Ga4Au4Ca2LaSr (C2/m, no. 12) / PBEsol / average distance between Sr and its 14 nearest neighbours 3.378 angstrom / average distance between La and its 14 nearest neighbours 3.358 angstrom
BaSrMgS2Br2 (Cmcm) / HSE06 / average distance between Sr and its 14 nearest neighbours 3.554 angstrom